DFT results

At the HISS level, interstitial O near the interface of SiO2 on 4H-SiC(11-20) (7.4 Å into the 4H-SiC from interface 2, bonded to 1 C + 2 Si at charge +2, bonded to 4 Si at charge -2) (remark: one site in one model; shallow levels aren't counted; its depth differs with its charge) shows a stable charge with the Fermi level at the VBM of 4H-SiC of 1 e and a stable charge with the Fermi level at the CBM of 4H-SiC of -2 e.